First-principles data

compound & symmetry & functional & reflectance (450 nm) [%] & reflectance (550 nm) [%] & reflectance (633 nm) [%] & reflectance (650 nm) [%] \\
\hline
In5Ga4Bi2 & C2/m, #12 & r2SCAN & 75 & 74 & 73 & 74 \\
CaLaCu & Cmcm, #63 & r2SCAN & 44 & 60 & 62 & 63 \\
NbZn3Ga3 & R-3m, #166 & r2SCAN & 46 & 44 & 37 & 37 \\
CaPdAl & Pbcm, #57 & r2SCAN & 56 & 58 & 60 & 61 \\